DFT results

CeTe2I2 (space group C2/m) / r²SCAN+rVV10 / volume 40 Å3/atom
Ti4N5 (space group I4/m), F_i / r²SCAN / net cell magnetic moment change ΔM for one added F atom 0.00 Bohr magnetons
(110) Cu4Ti3 surface (space group I4/mmm) / r²SCAN / surface formation energy 1.9 J m-2
chalcopyrite MgGeAs2 / a fit to the RPA's screening (on r²SCAN's bands) / inverse screening length 1.15 Å⁻¹
(0001) Y3C surface (space group R-3m) / r²SCAN+D4 / E_vac − EF 3.6 eV
SbAs3Se6 (space group P21/m) / DD-RSH-CAM with spin-orbit coupling / theoretical bandgap energy 0.9 eV
(102) InCd2LiTe4 surface (space group I-42m) / r²SCAN+rVV10 / surface formation energy 0.4 J m-2
CoFeZr (space group Imma) / r²SCAN / elongation of the equilibrium crystal shape 1.02 / Wulff shape flatness 1 / surface area fraction of the dominant form on the equilibrium crystal shape 29 % / area-averaged γ of the equilibrium crystal shape (ECS) 2.324 J m-2 / nanoparticle formation energy (size 5 nm) 0.048 eV/atom / ECS sphericity 0.98
MnGeBr4 (space group C2/m) / r²SCAN+rVV10 (remark: the magnetic order is undecided) / magnetic moment 0.8 Bohr magnetons per atom
(31-1) Ti2Hf2N3 surface (space group C2/m) / r²SCAN (remark: on (31−1), with the saddle 0.57 eV below the gas) / H2O dissociation barrier starting from the gas-phase molecule at the r2SCAN level 0.00 eV
tetragonal TiPbO3 / a search for hops corrected in HSE06 (with a learned potential, which alone relaxed some or all structures) / HSE06 diffusion barrier for interstitial copper along the most favourable path 0.729 eV
TiTaSi (space group Fddd), (130) surface / r²SCAN / E_vac − EF 4.4 eV